{"compound": "Sr5RhAu2", "space_group": "#15", "method": "DFT-r2SCAN", "resistivity–mean free path product along the worst axis [×10⁻¹⁶ Ω m²]": 54.2}
{"compound": "LaIrSn2", "space_group": "#71", "method": "DFT-r2SCAN", "density of states at the Fermi level [per eV per atom]": 0.38}
{"compound": "NaLaCr2O8", "space_group": "I-4m2", "method": "DFT-r2SCAN", "average QTAIM charge of Na [e]": 0.91, "average QTAIM charge of La [e]": 2.28, "average QTAIM charge of Cr [e]": 2.20, "average QTAIM charge of O [e]": -0.95}
{"compound": "Hf3Pt12Al", "space_group": "#123", "method": "DFT-r2SCAN", "volume-normalised absorption cross-section of a small spherical particle in water over 400–700 nm [μm²/μm³]": 7.8, "volume-normalised absorption cross-section of a small spherical particle in water over 700–1350 nm [μm²/μm³]": 2.1}